First-principles data

We ran MACE-MPA-0 (machine-learned potential) on Cd1 O6 Sn2 Zn1 (R3) and found that its lowest zone-centre optic mode frequency (negative when imaginary) is 101.0 cm^-1.

We ran rVV10 on a sheet of Ge1 S2 Sb2 Te2 (biaxial in-plane strain ε = -1.6%) and found that its lowest zone-centre optic mode frequency (negative when imaginary) is 32.76 cm^-1.

When N6 Sn1 Ti5 (C2/m) is calculated with PBE, the lowest zone-centre optic mode frequency (negative when imaginary) is 126.5 cm^-1.

We ran PET-MAD-S 1.6+D3(BJ) (machine-learned potential) on As1 Ga1 In1 P1 (Pmm2) (biaxially strained by -1% in the (100) plane) and found that its lowest zone-centre optic mode frequency (negative when imaginary) is 72.52 cm^-1.